DFT results

| formula | space group | system | functional | mean Ni 2p3/2 binding energy with a core hole [eV] | range of the Ni 2p3/2 binding energies over the sites [eV] |
|---|---|---|---|---|---|
| Ni2Cu3 | C2/m | element: Ni | r2SCAN, with a core hole | 851.82 | 0.00 |